Computed values

Pd₂TeS₃, 2D form
functional: DFT-PBE
remark: doubtful
E_vac − E_VBM: 5.11 eV